Simulation summary

| compound | symmetry | method | bulk modulus [GPa] |
|---|---|---|---|
| Ag₃AsS₄ | #31 | DFT (r2SCAN) | 47 |
| ReB₃ | #164 | DFT (r2SCAN) | 335 |
| Tl₈Ru₈O₂₇ | #5 | r2SCAN+U | 167 |
| Cd3SF4 | R-3m | r2SCAN+rVV10 | 105 |
| RaAgBiTe₃ | #63 | r2SCAN+rVV10 | 39 |
| Ta3V2Si3B | P63/mcm | DFT (r2SCAN) | 232 |
| Ca5Y4Ge10 | Cmmm | DFT (PBEsol) | 63 |
| Hf₂Ti₄HgC₄Cl₃ | #164 | DFT (PBEsol) | 71 |
| Cs₂AgCrTe₄ | #70 | r2SCAN+rVV10 | 16 |
| BaMn₄FeGe₃ | #123 | DFT (r2SCAN) | 60 |
| Hf₃Zr₃O₁₀Se₂ | #7 | r2SCAN+rVV10 | 185 |
| Hg₃AlAsSF₄ | #156 | r2SCAN+rVV10 | 44 |
| Sr4ThC9 | Im-3m | DFT (r2SCAN) | 98 |
| Co₂GeSe | #26 | r2SCAN+rVV10 | 121 |
| ThTaMoO₆ | #14 | r2SCAN+rVV10 | 190 |
| Sr₆Nb₂O₁₁ | #1 | r2SCAN+rVV10 | 102 |
| NaHf₃N₄ | #194 | DFT (r2SCAN) | 163 |
| BeGaSiN₃ | #9 | DFT (r2SCAN) | 218 |
| Ba₂AlB₄O₉Cl | #102 | DFT (r2SCAN) | 61 |
| Sr3Bi2O | Cmcm | r2SCAN+rVV10 | 39 |
| Zn(NH₂)F | #25 | r2SCAN+rVV10 | 48 |
| BaSc₂Te₄ | #10 | DFT (r2SCAN) | 35 |
| Sr₂Pt₈As | #38 | DFT (r2SCAN) | 155 |
| Sc6As5Se | R3m | DFT (r2SCAN) | 90 |